Computed values

* a-Si3N4 (4.3 F nm⁻², 4.3 NH nm⁻²), etch step (*N)3SiF + Cl(g) → (*N)2SiClF + *N• (Cl• breaking the Si-N back bond, from the Si side), r(Si–F) 1.58 Å, r(Si–N) 1.73, 1.77 and 1.80 Å in the initial state, scission of the 1.80 Å bond, 1.16 nm² cell: HSE06-D3(BJ)//r2SCAN+rVV10 (remark: this method missed its lab check on barriers; a barrierless path may exist; a lower path may exist; for an etchant aimed at that atom, though a free one may go elsewhere; its edge-sharing tetrahedra may be unusually reactive; one patch of a glass that a learned potential made; one site of one small amorphous model; semilocal DFT tends to lower or remove radicals' barriers; the surface is metastable, as it has a lower form; without the halogen atom's spin-orbit coupling) relative TS energy (separated reactants = 0) 0.23 eV
* amorphous Si2N2O with 1.7 NH2, 3.4 OH and 3.4 NH per nm², etch step (*O)SiF3 + HF(g) + HF(g) → *OH + HF(g) + SiF4(g) (HF breaking the last Si-O back bond, with a second HF as the proton's relay; once the site has reacted with 2 HF; the site also has a dative bond to *NH2), at the Si that starts bonded to F at 1.64, F at 1.64, F at 1.67, N at 1.75 and O at 1.77 Å, whose 1.77 Å bond breaks, 1.18 nm² cell: rev-vdW-DF2//r2SCAN+rVV10 (remark: r2SCAN+rVV10 missed its lab check on barriers; a higher saddle may lie on the way; its edge-sharing tetrahedra may be unusually reactive; one patch of a glass that a learned potential made; one site of one small amorphous model; the reference surface relaxed to a lower form; the relay never takes the proton; the surface is metastable, as it has a lower form) relative TS energy (separated reactants = 0) 0.43 eV
* a-SiBCN (8 at.% H, Si28B24N54C8H10 supercell), reaction B-N + HBr → B-Br + H-N of one molecule with one B-N bond, attack at B 3-fold coordinated by N, leaving N 3-fold coordinated by B at 96° and 118° to the reacting bond, one 1.47 Å bond chosen for low product energy: rev-vdW-DF2 on r2SCAN+rVV10 geometries (remark: barely checked against measurements; the glass is a bond-switching model; this glass's gap and easiest reactions may be those of defects; probably about 0.2 eV too low, to judge by coupled cluster on molecules; the attacked bond doesn't fully break) saddle-point energy (isolated molecule + pristine glass taken as zero) 1.24 eV, activation barrier ΔE‡ referenced to the molecule's most stable precursor state at the bond 1.59 eV
* normal-density amorphous SiO2 generated by bond switching, reaction Si-O + H2 → Si-H + H-O of one molecule with one Si-O bond, one bond chosen as representative, 1.62 Å long, coordination 4 O at the attacked Si and 2 Si at the leaving O, angle at that O 127°: r2SCAN on r2SCAN+rVV10 geometries (remark: barely checked against measurements; the glass is a bond-switching model; probably about 0.2 eV too low, to judge by coupled cluster on molecules) saddle-point energy (isolated molecule + pristine glass taken as zero) 2.76 eV, activation barrier ΔE‡ referenced to the molecule's most stable precursor state at the bond 2.68 eV